{"compound": "monoclinic LiAgLuBiTe₄", "space_group": "P2/m", "method": "PET-MAD-S 1.6 (machine-learned potential)", "Voigt–Reuss–Hill shear modulus [GPa]": 17.78, "aggregate Young's modulus Y (VRH) [GPa]": 46.54, "highest phonon frequency at q = 0 for the cell used in the calculation [cm⁻¹]": 168.2, "ν (Hill average)": 0.309, "isotropic aggregate V_P [km/s]": 2.980, "polycrystalline shear wave velocity [km/s]": 1.567}